Computed values

* monoclinic SrBiAuSe3 (space group P2_1/m), Au-197 Moessbauer spectrometry: r2SCAN+rVV10 quadrupolar splitting for Au 3.43 mm/s, electric field gradient V_zz at Au 31.7 ×10²¹ V/m², asymmetry parameter of the electric field gradient at Au 0.34
* Cs2LiCdF6 (space group Fm-3m): DFT-HSE06 largest sphere-integrated Cd moment magnitude 0.18 Bohr magnetons, largest sphere-integrated F moment magnitude 0.15 Bohr magnetons
* monoclinic Ba4CuAu (space group P2_1/c), Au-197 Moessbauer spectrometry: DFT-r2SCAN quadrupolar splitting for Au -0.50 mm/s, electric field gradient V_zz at Au -4.61 ×10²¹ V/m², asymmetry parameter of the electric field gradient at Au 0.44
* AuSn2 (space group Pbca), 197Au Mössbauer spectrum: DFT-r2SCAN quadrupolar splitting for Au 1.49 mm/s, electric field gradient V_zz at Au 13.8 ×10²¹ V/m², asymmetry parameter of the electric field gradient at Au 0.32
* orthorhombic PtGeSe (space group Pca2_1), N substituting for Se: DFT-HSE06 (0/-) thermodynamic transition level above the valence band edge 0.50 eV, (0/-) thermodynamic transition level below the conduction band edge 0.35 eV
* tetragonal Nb6VFe (space group I4/mmm): DFT-r2SCAN mean local plus induced spin moment per V atom 1.14 Bohr magnetons, mean local plus induced spin moment per Fe atom 1.92 Bohr magnetons
* tetragonal VNi12Si3 (space group P4/mmm): r2SCAN + spin-orbit coupling MAE density 0.0004 MJ/m³, magnetic anisotropy energy (MAE) 0.0004 meV per magnetic atom
* rhombohedral CaBi2Te4 (space group R-3m), positive charge carriers (holes): r2SCAN + spin-orbit coupling (remark: The undoped crystal's own electrons and holes change the coefficient by 10 μV/K or more up to 10¹⁸ per cm³ at 300 K, up to 10¹⁹ at 600 K and up to 10²⁰ at 900 K, and the second set's often at heavier doping and lower temperature too. Those values, of which some even have their sign reversed, hang on the gap, and on giving electrons and holes the same relaxation time. r2SCAN usually makes a gap too narrow. HSE06 gives these bands a gap of 0.16 eV) maximum power factor per unit relaxation time (PF/τ) for Seebeck magnitudes ≥ 100 μV/K at 900 K 11 ×10¹⁰ W/(m K² s)
* I-42d MgGeP2(100)/P6_3/mmc MgMoN2(10-10) interface: r2SCAN+rVV10 interface dipole 1.36 eV
* monoclinic C11H8Br2 (space group P2_1): r2SCAN+rVV10 average net Bader charge per C atom -0.03 e, average net Bader charge per H atom 0.08 e
* hexagonal Nb4AlC3 (space group P6_3/mmc), positive charge carriers (holes): HSE06 + spin-orbit coupling absolute Seebeck coefficient S(T = 600 K) at doping level N = 1e+18 cm⁻³ -27 uV/K, absolute Seebeck coefficient S(T = 600 K) at doping level N = 1e+19 cm⁻³ -27 uV/K, absolute Seebeck coefficient S(T = 600 K) at doping level N = 1e+20 cm⁻³ -27 uV/K, absolute Seebeck coefficient S(T = 600 K) at doping level N = 1e+21 cm⁻³ -25 uV/K
* trigonal SrFePtO6 (space group P312): r2SCAN shifted to the HSE06 gap calculated optical absorption onset relative to E_g 0.05 eV, direct absorption onset at α = 10 μm⁻¹ 0.88 eV, α_direct at λ = 589 nm 35 per μm, ideal solar conversion efficiency of a 0.5 micron thick PV cell without phonon-assisted absorption 24.4 %
* tetragonal BaZnAsF (space group P4/nmm): GW (G0W0 from r2SCAN) calculated min. direct gap 1.33 eV
* tetragonal NiIrAu (space group P4/nmm): DFT-r2SCAN maximum magnon velocity 34 km/s
* monoclinic K3Ce2HgS6 (space group C2/m): r2SCAN+rVV10 electric field gradient V_zz at Hg -32.0 ×10²¹ V/m², asymmetry parameter of the electric field gradient at Hg 0.22, Hg quadrupolar coupling magnitude 300 MHz, highest NQR transition frequency for Hg 151 MHz
* hexagonal Au2InAl2 (space group P6_3/mmc): DFT-r2SCAN electric field gradient V_zz at Au -10.7 ×10²¹ V/m², asymmetry parameter of the electric field gradient at Au 0.00, Au quadrupolar coupling magnitude 142 MHz, highest NQR transition frequency for Au 70.8 MHz
* Fm-3m NaBr(110) deposited on I4/mmm Bi2O2Se(103): r2SCAN+rVV10 with HSE06 band edges (remark: this method missed its lab check) conduction band discontinuity ΔE_c (positive if higher in NaBr) 3.21 eV
* trigonal SrPdSbO6 (space group P312): DFT-r2SCAN spin-wave exchange stiffness D 388 meV Å², exchange stiffness 1.2 pJ/m
* (NixMg1−x)2V2O7 (x = 0.125) (space group P2_1/c), configurationally random alloy: r2SCAN+U average sphere-integrated spin moment magnitude per Ni atom 1.69 Bohr magnetons
* tetragonal ordered VMn2Ge0.5Si0.5 (space group P4/mmm): DFT-r2SCAN universal anisotropy index A^U 7.0
* inverse spinel zinc orthostannate (space group Imma), Sb substituting for Sn, under the most favorable growth conditions for the defect: r2SCAN with HSE06 band edges defect formation energy E^f for a mid-gap Fermi level -0.86 eV
* TaN/ZnTe(001): DFT-r2SCAN interface energy 0.68 J m⁻²
* monoclinic Mg2MnTcN4 (space group P2): DFT-r2SCAN NN Mn–N separation 2.01 Å, NN Tc–N separation 2.04 Å, NN Mg–N separation 2.11 Å
* monoclinic ordered CdGeAs1.5P0.5 (space group C2): r2SCAN+rVV10 rms vibrational amplitude of Cd in the a direction at 298 K 0.129 Å, rms displacement u_rms of Cd along [010] at T = 298 K 0.121 Å, Cd c-axis RMS displacement at 298 K 0.122 Å, rms vibrational amplitude of Ge in the a direction at 298 K 0.091 Å, rms displacement u_rms of Ge along [010] at T = 298 K 0.094 Å, Ge c-axis RMS displacement at 298 K 0.095 Å
* rhombohedral Y2Ir3Ge (space group R-3m): DFT-r2SCAN electric field gradient V_zz at Ir 22.1 ×10²¹ V/m², asymmetry parameter of the electric field gradient at Ir 0.88, Ir quadrupolar coupling magnitude 437 MHz, highest NQR transition frequency for Ir 245 MHz
* monoclinic La6CoIrSn2 (space group C2/m): DFT-r2SCAN Ir quadrupolar coupling magnitude 287 MHz, highest NQR transition frequency for Ir 144 MHz
* cubic Ba2InReO6 (space group Fm-3m): DFT-r2SCAN spin-wave exchange stiffness D 421 meV Å², exchange stiffness 2.4 pJ/m
* tetragonal La2IrAuC (space group P4/mmm): DFT-r2SCAN Ir quadrupolar coupling magnitude 1451 MHz, highest NQR transition frequency for Ir 726 MHz, electric field gradient V_zz at Au -7.07 ×10²¹ V/m², asymmetry parameter of the electric field gradient at Au 0.00, Au quadrupolar coupling magnitude 93.5 MHz, highest NQR transition frequency for Au 46.8 MHz
* hexagonal Ca2IrO4 (space group P-62m): DFT-r2SCAN electric field gradient V_zz at Ir -12.1 ×10²¹ V/m², asymmetry parameter of the electric field gradient at Ir 0.48, Ir quadrupolar coupling magnitude 238 MHz, highest NQR transition frequency for Ir 123 MHz
* Ba2SrB6O12 (space group R-3c), at 300 K: DFT-r2SCAN grain-interior phonon thermal conductivity parallel to a at 100 nm grain size 1.7 W/m·K, lattice contribution to the thermal conductivity along b within one grain of size 100 nm 1.7 W/m·K, intragrain lattice thermal conductivity along c for a grain size of 100 nm 1.4 W/m·K
* β-Ga2O3 (space group C2/m), vacancy of O next to a vacancy of O: DFT-r2SCAN (2+/0) thermodynamic transition level above the valence band edge 2.01 eV
* cubic CaAg3Rh4O12 (space group Im-3): DFT-HSE06 largest sphere-integrated Rh moment magnitude 0.53 Bohr magnetons